Formula; Symmetry; System; Theory; Remark; Result
orthorhombic ordered Ba0.5Sr1.5NiH4; Amm2, no. 38; -; HSE06 hybrid DFT; -; calculated Eg 0.49 eV
cubic TaRuCoAl; F-43m, no. 216; Ni_Co center, 1 out of 8; DFT (PBEsol); -; "average DOS within approximately ±0.4 eV of the Fermi level 0.627 states/eV per atom; spin polarization around the Fermi energy 25.21 %; total spin moment ms of the cell 5.823 μ_B; largest single-site spin moment (m_max) 0.812 μ_B"
tetragonal BaRhPtIn2; P4/nmm, no. 129; (100) surface plane, 9.3 Å thick film; optB88-vdW; -; workfunction 3.31 eV
Mg2CdO3; Cc; neutral Mg vacancy (site 2 of 2), 36-atom cell, from the pure elements; DFT-LDA; doubtful: it includes the strain energy of another functional's geometry; formation energy E_f 9.30 eV
monoclinic LaSeO3F; P21/m, no. 11; (001) surface plane, 13.4 Å thick film; HSE06 hybrid DFT; -; "mean nearest-neighbour distance 1.900 Å; distance between the top and bottom atomic planes of the slab 12.26 Å; shortest interatomic distance 1.682 Å"
tetragonal MgLa2Sn9; P4/mmm, no. 123; neutral Mg_La center, supercell of 24 atoms; r²SCAN+SOC; -; average DOS within approximately ±0.4 eV of the Fermi level 0.452 states/eV per atom
orthorhombic Cu2SiTe3; Fdd2, no. 43; -; WC; -; calculated energy separation between the highest filled and lowest empty states 0.043 eV
Ta3Al; -; (010) film, about 10 Å thick (on the ordered crystal's own axes); HSE12; -; workfunction 4.54 eV
monoclinic WTiO4; P21, no. 4; (001) surface plane, 10.1 Å thick film; DFT (PBEsol); -; conduction band minimum below the vacuum level 5.83 eV
rhombohedral HfGe2Si3N8; R-3m, no. 166; neutral N_i center, relative to the pure elements, supercell of 28 atoms; HSE06 hybrid DFT; doubtful: two programs disagree under PBEsol; formation energy E_f 3.36 eV
kyanite (Al2SiO5); -; Pt_Al center (site 4 of 4), 1 out of 8; r²SCAN+rVV10; -; calculated energy separation between the highest filled and lowest empty states 1.175 eV
Ti2VO6; P42/mnm; neutral Ti-on-V antisite, 36-atom cell; r2SCAN meta-GGA; -; "total spin moment ms of the cell 3 μ_B; largest single-site spin moment (m_max) 0.937 μ_B"